First-principles data

Co(CO)3(NO) on Si-terminated CoSi2(111) with a preadsorbed CH3 density of 5.4 × 10¹⁴ cm⁻², 1.12 nm² cell / rev-vdW-DF2 (remark: the surface itself rearranges) / length of the Co–N bond in the adsorbed state: 1.90 Å / length of the N–O bond in the adsorbed state: 1.24 Å